DFT results

According to PBEsol, tetragonal KRbNa2S2 in P4mm has a softest optical mode frequency at q = 0 (negative if unstable) of 78.04 cm^-1, an average electronic part of the relative permittivity of 3.648, a zero-frequency electronic refractive index (directional average) of 1.910 and an extraordinary minus ordinary refractive index of 0.006.

According to r²SCAN, tetragonal CaZnGa2Al in I-4m2 (+3% biaxial strain in the (001) plane) has a softest optical mode frequency at q = 0 (negative if unstable) of 73.49 cm^-1.